Compound & Symmetry & System & Functional & Remark & Energy relative to the unstrained cell [meV/atom] & Mean in-plane stress, positive in tension [GPa] \\
\hline
rhombohedral vanadium chromium aluminum oxide (VCr2AlO6) & R3 & ε_biax = +1% in the (0001) plane & SevenNet-0+D3(BJ) (machine-learned potential) & not the ground state & 1.707 & 2.749 \\